Computed values

| Formula | Space group | Theory | Result | expt. |
|---|---|---|---|---|
| Rb₈Sr₆Lu₆SnTe₇O₄₂ | R-3, No. 148 | r²SCAN | mean linear thermal expansion coefficient at room temperature within the full quasi-harmonic approximation (r2SCAN) 8.5 ppm/K; proportion of the positive part of the thermal expansion coefficient α at room temperature cancelled by phonons with Grüneisen parameter γ < 0, from the r2SCAN functional 0.00 % | - |
| Be2Al6O11 | P-1 | r²SCAN | mean linear thermal expansion coefficient at room temperature within the full quasi-harmonic approximation (r2SCAN) 6.4 ppm/K; proportion of the positive part of the thermal expansion coefficient α at room temperature cancelled by phonons with Grüneisen parameter γ < 0, from the r2SCAN functional 0.00 % | - |
| 4H-aluminium nitride | P6₃mc, No. 186 | r²SCAN | mean linear thermal expansion coefficient at room temperature within the full quasi-harmonic approximation (r2SCAN) 3.1 ppm/K; proportion of the positive part of the thermal expansion coefficient α at room temperature cancelled by phonons with Grüneisen parameter γ < 0, from the r2SCAN functional 0.00 % | AlN (wurtzite, P63mc): linear thermal expansion coefficient 4 10⁻⁶/K |
| 3C-BaOsO₃ | - | r²SCAN | mean linear thermal expansion coefficient at room temperature within the full quasi-harmonic approximation (r2SCAN) 8.6 ppm/K; proportion of the positive part of the thermal expansion coefficient α at room temperature cancelled by phonons with Grüneisen parameter γ < 0, from the r2SCAN functional 0.00 % | - |
| rhenium osmium carbide Re₄OsC | Pmm2, No. 25 | r²SCAN | mean linear thermal expansion coefficient at room temperature within the full quasi-harmonic approximation (r2SCAN) 4.8 ppm/K; proportion of the positive part of the thermal expansion coefficient α at room temperature cancelled by phonons with Grüneisen parameter γ < 0, from the r2SCAN functional 0.00 % | - |
| MgBe₃TiB₃P₃O₁₈ | P-6c2, No. 188 | r²SCAN | mean linear thermal expansion coefficient at room temperature within the full quasi-harmonic approximation (r2SCAN) 0.5 ppm/K; proportion of the positive part of the thermal expansion coefficient α at room temperature cancelled by phonons with Grüneisen parameter γ < 0, from the r2SCAN functional 82 %; lowest principal thermal expansivity at room temperature from r²SCAN 0.0 ppm/K; largest principal thermal expansion coefficient at room temperature calculated with r2SCAN 0.8 ppm/K | - |
| sodium vanadium oxide NaV₃O₆ | P6₃/m, No. 176 | r²SCAN | mean linear thermal expansion coefficient at room temperature within the full quasi-harmonic approximation (r2SCAN) 10.5 ppm/K; proportion of the positive part of the thermal expansion coefficient α at room temperature cancelled by phonons with Grüneisen parameter γ < 0, from the r2SCAN functional 0.00 % | - |
| La3Th3PaO13 | R3 | r²SCAN | mean linear thermal expansion coefficient at room temperature within the full quasi-harmonic approximation (r2SCAN) 9.0 ppm/K; proportion of the positive part of the thermal expansion coefficient α at room temperature cancelled by phonons with Grüneisen parameter γ < 0, from the r2SCAN functional 0.00 % | - |
| thorium gallium sulfide Th₃Ga₂S₂ | R-3m, No. 166 | r²SCAN | mean linear thermal expansion coefficient at room temperature within the full quasi-harmonic approximation (r2SCAN) 10.3 ppm/K; proportion of the positive part of the thermal expansion coefficient α at room temperature cancelled by phonons with Grüneisen parameter γ < 0, from the r2SCAN functional 0.00 % | - |
| yttrium copper telluride Y₃CuTe₅ | Cmcm, No. 63 | r²SCAN | mean linear thermal expansion coefficient at room temperature within the full quasi-harmonic approximation (r2SCAN) 14.9 ppm/K; proportion of the positive part of the thermal expansion coefficient α at room temperature cancelled by phonons with Grüneisen parameter γ < 0, from the r2SCAN functional 0.00 % | - |